Simulation summary

SiGe (F-43m) at a substitutional Bi doping level of 3.7×10²⁰ cm⁻³ (Si-site dopant fraction x = 1.56%), chemically ordered alloy, periodic neutral impurities, r2SCAN lattice of the undoped host, spin-orbit coupling neglected by HSE06 on r²SCAN geometries (remark: not checked against measurements) → Fermi energy referenced to the CBM (RBA, dopant-free host, same electron density) 0.155 eV, Fermi-level density of states N(EF) for the same number of electrons in rigid host bands 3.6e+21 per eV per cm³
4H-silicon carbide (P63mc), C vacancy (V_{C}), C(k) site, total magnetization 0 μ_B (q = +2) and 1 μ_B (q = +1) by DFT-r2SCAN (remark: this method missed its lab check) → E(2+/+) - E_VBM 1.22 eV, E_CBM - E(2+/+) 1.39 eV
cubic rhodium aluminide (Pm-3m), freestanding 3.13 nm thick membrane with (100) surface orientation, made, 21-atomic-layer slab with two Al-terminated surfaces by DFT-r2SCAN (remark: magnetic here, unlike the bulk, perhaps spuriously) → relaxed interlayer distance between layers 1 and 2 from the top 1.422 Å, relaxed interlayer distance between layers 2 and 3 from the top 1.545 Å, relaxed interlayer distance between layers 3 and 4 from the top 1.502 Å
low-density amorphous structure of InGaZnO4 at 4.75 grams per cubic centimetre, In atom (bonded to 6 O; 3.81 Å from the defect) at interstitial H (charge -1; as a hydroxyl; nearest metals Ga at 2.4 Å, Zn at 2.6 Å, In at 2.8 Å, Zn at 3.3 Å and Zn at 3.4 Å) by HSE06 on r²SCAN geometries (remark: such values missed their lab check, which had only other elements; a learned potential made the glass; metals trap two of the electrons, and in HSE06 such forms are almost never as stable as charge +1; includes a lasting rearrangement of the glass) → ¹¹⁵In quadrupolar coupling constant C_Q -167 MHz
hexagonal Ba5Al5Sn (P-6m2), r²SCAN geometry by r²SCAN + SOC → (ρ₀λ)_a, constant mean free path 45.1 ×10⁻¹⁶ Ω m², ρ₀λ product along c (constant mean free path approximation) 52.9 ×10⁻¹⁶ Ω m², ρλ (constant λ, from direction-averaged σ) 47.4 ×10⁻¹⁶ Ω m²
tetragonal BaNi2Ge2 (I4/mmm), r²SCAN geometry by LAK + Boltzmann transport with a constant mean free path (remark: the same calculation in r2SCAN missed its lab check; so anisotropic that a polycrystal's value can lie far from the mean) → ordinary Hall coefficient R0 at 295 K in a weak field parallel to a (negative for electron-like carriers) 1.98 ×10⁻¹⁰ m³/C, initial slope dρ_H/dB of the ordinary Hall resistivity at 295 K for B ∥ c (negative if electron-like) 0.017 ×10⁻¹⁰ m³/C, directional mean of the ordinary Hall coefficient for ωcτ ≪ 1 at 295 K (RH < 0 for electrons) 1.32 ×10⁻¹⁰ m³/C
gaseous Ni(EtCp)⁺, triplet, cation of: (ethylcyclopentadienyl)nickel by ωB97M-V//ωB97X-D3(BJ) (remark: the singlet is spin-contaminated, so the true gap is probably about twice this; a ground state's spin is unsure) → singlet–triplet electronic energy gap (ES − ET) 0.33 eV
H-covered Si(001)-2×1, strained by −1.5% in its plane, reaction GeH4(g) + H* → GeH3* + H2(g) (exchange with a surface group; the molecule's Ge atom gives one of its own H atoms to the leaving group, and takes the surface's) at a surface Si atom, 2.29 nm² cell by ωB97M-V//r²SCAN+rVV10 (remark: not checked against measurements) → adsorption energy of the reactant before it reacts (negative values mean binding) -0.25 eV, reaction energy ΔE, separated reactants → separated products -0.25 eV, reaction energy ΔE, separated reactants → adsorbed products (before desorption) -0.29 eV, energy required to desorb the gaseous product 0.03 eV
gaseous Pt(CO)3(NH3)⁻, doublet, in loosely held pieces, anion of: amminetricarbonylplatinum by ωB97X-D3(BJ) → Hirshfeld charge q(Pt) -0.02 e, Hirshfeld spin density on Pt 0.18
MoSi2(10-11) surface reaction C2H2* → CHC* + H* (hexagonal crystal structure, Si-terminated slab) by harmonic transition-state theory on rev-vdW-DF2 (remark: this method missed its lab check on barriers) → log10 of the forward rate constant in s⁻¹ at 200 °C -0.7, log10 of the forward rate constant in s⁻¹ at 300 °C 1.8, log10 of the forward rate constant in s⁻¹ at 400 °C 3.5, log10 of the site-normalized backward rate constant in s⁻¹ at unit coverages, 300 °C 1.7, log10 of the reaction probability per incident gas molecule at 300 °C 0.0
gaseous ScCl3(OH2) by PBE0-D3(BJ) → molecular dipole moment 5.11 D, energy of the highest-lying occupied molecular orbital -8.74 eV, calculated HOMO–LUMO gap 6.85 eV, zero-point correction 75.0 kJ/mol, S° at T = 298 K 397 J/(mol K), harmonic IR peak position of the most intense band 474 1/cm
amorphous HfO2 with 6.7 OH/nm², reaction O-[C3H9Si]* + Hf(MeCp)2Me2 → O-Hf(MeCp)2Me* + [C3H9Si]Me (Hf(MeCp)2Me2 = dimethylbis(methylcyclopentadienyl)hafnium) at a full inhibitor layer of (dimethylamino)trimethylsilane (bound by SiMe3(NMe2) + H* → SiC3H9* + C2H7N; 2.5 per nm²), at a gas pressure of 10 Pa, in a 1.19 nm² simulation cell by transition-state theory on HSE06-D3(BJ)//r²SCAN+rVV10 (remark: not checked against measurements; from a constrained structure, not a true saddle; one patch of a glass that a learned potential made; the final products' energy is unknown; with estimated vibrations) → log10 of the net turnover frequency in s⁻¹ at 150 °C, neglecting competing reactions -39.1, log10 of the net turnover frequency in s⁻¹ at 250 °C, neglecting competing reactions -32.3, log10 of the net turnover frequency in s⁻¹ at 350 °C, neglecting competing reactions -27.6